First-principles data

Q: What does r²SCAN+rVV10 give for an S atom (bonded to 3 Co of the surface) of reacted SOCl2 (split into S (on Co), O (on Co) and 2 × Cl (on Co)) on clean Co(0001) surface (coverage 1.19 per nm²) (remark: other products may be lower)?
A: The shortest adsorbate–surface S–Co distance is 2.18 Å, the length of the longest bond from sulfur to surface cobalt is 2.21 Å and the vertical position with respect to the top non-H surface atom prior to adsorption is 1.7 Å.